Calculated properties

compound & system & theory & remark & longest C-F bond length within the adsorbate [Å] \\
\hline
Cu(hfac)2 adsorbed on Al-terminated θ-CuAl2(001) precovered with 15.9 Al per nm² & 1.83 nm² cell, hfac: hexafluoroacetylacetonate & rev-vdW-DF2 & it may split as it lands & 1.37 \\
SiOC(CF3)(CHC(CF3)(O))/Ir(111) & - & rev-vdW-DF2 & some starts fell apart, so it may be short-lived & 1.36 \\
Al(hfac)(CH3) adsorbed on Rh(211) & hfac: hexafluoroacetylacetonate & rev-vdW-DF2 & - & 1.37 \\